First-principles data

DFT-LDA gives Sr₃CaAg₈ (No. 8) an average DOS within approximately ±0.4 eV of the Fermi level of 0.374 states/eV per atom and an excess enthalpy over a mechanical mixture of Imma CaAg₂ and Imma SrAg₂ of 4.858 meV per atom. DFT (r2SCAN) gives Ba2CaScSb2 (P-4m2) (remark: doubtful: the average over energy may be far from the value at the Fermi level itself, and can even change the other way) an average DOS within approximately ±0.4 eV of the Fermi level of 1.119 states/eV per atom. PBEsol+SOC gives LiNi3 (Pm-3m) an average DOS within approximately ±0.4 eV of the Fermi level of 1.362 states/eV per atom, a largest local magnetic moment (spin contribution) of 0.487 μB and a maximum absolute local orbital moment of 0.048 μB. DFT (PBEsol) gives MnFeAl4 (P4/mmm) an average DOS within approximately ±0.4 eV of the Fermi level of 0.519 states/eV per atom, a spin polarization P close to the Fermi level of -44.95 % and a largest local magnetic moment (spin contribution) of 1.082 μB. HSE12s predicts that BaCaAgAuBi2 (C2/m) has an average DOS within approximately ±0.4 eV of the Fermi level of 0.054 states/eV per atom. DFT (r2SCAN) gives Ga3NSb2 (F222) an average DOS within approximately ±0.4 eV of the Fermi level of 0.213 states/eV per atom. PBEsol+D3(BJ) gives Ag₂BrI₃ (No. 6) an average DOS within approximately ±0.4 eV of the Fermi level of 0.591 states/eV per atom. WC predicts that TiMoN (P4/nmm) has an average DOS within approximately ±0.4 eV of the Fermi level of 0.551 states/eV per atom. MS1 predicts that TaTiNb₄Si₄ (No. 83) has an average DOS within approximately ±0.4 eV of the Fermi level of 0.472 states/eV per atom and an excess enthalpy over a mechanical mixture of P4/mbm TiNb₂Si₂ and P4/mbm TaNb₂Si₂ of -1.905 meV per atom. DFT (PBEsol) gives AlGa₁₁ (No. 8) an average DOS within approximately ±0.4 eV of the Fermi level of 0.270 states/eV per atom and an ω_max(Γ) of the simulation cell of 359.5 cm⁻¹. hybrid DFT (HSE06) predicts that HfAlB₄ (No. 191) (2 + 2 superlattice) has an average DOS within approximately ±0.4 eV of the Fermi level of 0.143 states/eV per atom. hybrid DFT (HSE06) predicts that MoSn2 (I4/mcm) has an average DOS within approximately ±0.4 eV of the Fermi level of 0.293 states/eV per atom, an arithmetic mean of the Voigt and Reuss shear moduli of 95.42 GPa, a polycrystalline Young's modulus (Hill) of 231.6 GPa, an elastic tensor component C11 of 264.1 GPa, an elastic tensor component C12 of 58.28 GPa and an elastic tensor component C13 of 70.24 GPa.